At the DFT-HSE06 level, a sheet of Sb4S3SeTe2 (+4% uniaxial strain along a shortest lattice vector) (remark: doubtful) shows an ionization potential (IP) of 5.62 eV.

At the RPBE level, a sheet of ZrTe<sub>2</sub>O<sub>8</sub> (at the lattice parameters of ZrMo<sub>2</sub>O<sub>8</sub>) shows an ionization potential (IP) of 8.42 eV.